Task: estimate the RPBE//r2SCAN+rVV10 result for the etch step (*N)SiF3 + HF(g) + NH3(g) → *NH + NH3(g) + SiF4(g) (HF breaking the last Si-N back bond, with NH3 as the proton's relay; once the site has reacted with 2 HF; the site also has a dative bond to *NH2) on β-Si3N4(10-10) with 4.5 NH2 and 4.5 NH per nm² (1.32 nm² cell) (remark: not checked against measurements).
Answer: E(slab with both reactants co-adsorbed) − E(slab) − ΣE(isolated molecules) -0.76 eV, reaction energy from separated reactants to separated products -1.07 eV, ΔE (separated reactants → adsorbed products) -1.44 eV and product desorption energy (total for both gas molecules) 0.37 eV

Task: estimate the HSE06-D3(BJ)//r2SCAN+rVV10 result for the etch step (*Ge)2(*GeH)Ge(SH) + H2O(g) + H2O(g) → (*Ge)2Ge(OH)(SH) + *GeH2 + H2O(g) (H2O breaking the Ge-Ge dimer bond, with a second H2O as the proton's relay) on half-SH, half-H terminated Ge(100)-(2×1) surface (one of each per dimer, every SH on the same side of the row) (initial-state site: d(Ge–S) = 2.26 Å, d(Ge–Ge) = 2.45, 2.46, 2.50 Å, cell area 1.28 nm²) (remark: not checked against measurements).
Answer: initial-state coadsorption energy E_coads for both molecules (negative values indicate binding) -0.96 eV, reaction energy from the separated reactants to the separated products 0.07 eV, ΔE_rxn (separated reactants → adsorbed products, before desorption) -0.28 eV and energy change on desorption of the gaseous product 0.34 eV

Q: What does RPBE//r2SCAN+rVV10 give for the etch step (*O)2SiF2 + HF(g) + H2O(g) → (*O)SiF3 + *OH + H2O(g) (HF breaking the Si-O back bond, with H2O as the proton's relay; once the site has reacted with 1 HF) on amorphous SiO2 slab carrying 4.1 F atoms per nm² of surface (reacting Si: initial d(Si-F) = 1.56, 1.57 Å, d(Si-O) = 1.60, 1.60 Å, 1.60 Å bond broken, 1.45 nm² supercell) (remark: not checked against measurements; one patch of a glass that a learned potential made; one site of one small amorphous model; the surface is metastable, as it has a lower form)?
A: The E(slab with both reactants co-adsorbed) − E(slab) − ΣE(isolated molecules) is -0.21 eV, the reaction energy from separated reactants to separated products is -0.24 eV, the ΔE (separated reactants → adsorbed products) is -0.45 eV and the E_des of the gaseous product is 0.21 eV.

Task: estimate the RPBE//r2SCAN+rVV10 result for the etch step (*GeH)(*Si)2Si(OH) + H2O(g) + H2O(g) → (*Si)2Si(OH)2 + *GeH2 + H2O(g) (H2O breaking the Si-Ge dimer bond, with a second H2O as the proton's relay) on Si0.5Ge0.5(100)-(2×1), with one H on each dimer atom (at the Si that starts bonded to O at 1.66, Si at 2.35, Si at 2.36 and Ge at 2.47 Å, whose 2.47 Å bond breaks, 1.22 nm² cell) (remark: not checked against measurements; one random arrangement of the alloy).
Answer: E(slab with both reactants co-adsorbed) − E(slab) − ΣE(isolated molecules) -0.36 eV, reaction energy from separated reactants to separated products -0.34 eV, ΔE (separated reactants → adsorbed products) -0.31 eV and E_des of the gaseous product -0.03 eV

Q: What does ωB97M-V//r2SCAN+rVV10 give for the etch step *Ga + *OH + HF(g) + NH3(g) → *Ga-F + H2O(g) + NH3(g) (HF turning OH into H2O, with NH3 as the proton's relay) on OH/H2O-terminated GaN(0001) (3:1 ratio, one ligand on every top Ga) (A = 1.05 nm² per surface cell) (remark: not checked against measurements; the polar slab has an unscreened field; the surface is metastable, as it has a lower form)?
A: The initial-state coadsorption energy E_coads for both molecules (negative values indicate binding) is -1.06 eV, the reaction energy from the separated reactants to the separated products is -0.24 eV, the best-site net reaction energy including product desorption, relative to the separated reactants is -0.31 eV, the ΔE_rxn (separated reactants → adsorbed products, before desorption) is -1.24 eV and the ΔE_des for both gaseous products is 0.99 eV.